crystal  space group  case  theory  remark  result
PdPtH6  R-3, #148  ε_biax = +0.8% in the (10-10) plane  r2SCAN  -  atomic volume 8.6 Å³ per atom
Ca2PtIn  P4/mmm, #123  -  rev-vdW-DF2  -  lowest zone-center optical phonon frequency (negative if imaginary) 73.00 1/cm
MoSi  Pm-3m  -  HSE06  without LO-TO splitting  top zone-centre optical mode 281 1/cm
ScSbS2  P1, #1  with the lattice vectors of ScBiS2  LDA  -  theoretical energy band gap 0.65 eV